Computed values

Formula; Symmetry; Functional; Result
CuRh2V; Pmmn; DFT-r2SCAN; volume 13 Å³/atom
PuSrF5; C2/c; r2SCAN+U; formation energy -4.2 eV/atom
VSn2Ba3O9; C2/m; r2SCAN+U; bulk modulus 160 GPa
Ag3Sc(PO4)2; C2/m; DFT-HSE06; "computed least direct gap 3.43 eV; computed band gap with spin-orbit coupling 3.29 eV"
Al2InMgSr; Imm2; DFT-r2SCAN; "elastic constant (C11) 90.9 GPa; elastic constant (C12) 27.9 GPa; elastic constant (C13) 25.9 GPa; elastic constant (C22) 86.6 GPa; elastic constant (C23) 23.9 GPa; elastic constant (C33) 107 GPa"
Co8Y3; Im-3m; DFT-r2SCAN; site moments (Y) -0.20 μB
Sr3Ir2Ge4; C2/m; DFT-r2SCAN; "interband ε2 (0.5 eV) 47; interband ε2 (0.75 eV) 27; interband ε2 (1 eV) 14; interband ε2 (1.25 eV) 9.9; interband ε2 (1.5 eV) 8.3; interband ε2 (2 eV) 10"
C13H14Cl2N2Zn; P21/m; r2SCAN+rVV10 shifted to the HSE06 gap; "onset of direct absorption at 1 per μm 4.98 eV; computed onset above band gap 0.17 eV; onset of direct absorption at 10 per μm 5.25 eV; direct absorption at 589 nm 0.00 per μm; efficiency of an ideal solar cell 0.5 μm thick by direct absorption 0.0 %"
MnCuTe2; P-4m2; r2SCAN+rVV10; states at the Fermi level 0.38 per eV per atom
CeIrSi2; Cmcm; DFT-r2SCAN; formation energy -1.0 eV/atom
HfTa4Mo; C2/m; DFT-r2SCAN; "nearest neighbours (Ta–Mo) 2.74 Å; nearest neighbours (Hf–Ta) 2.92 Å"
Rh2TiSc; P4/mmm; DFT-r2SCAN; "permittivity at 633 nm (ε1) 0.85; permittivity at 633 nm (ε2) 15"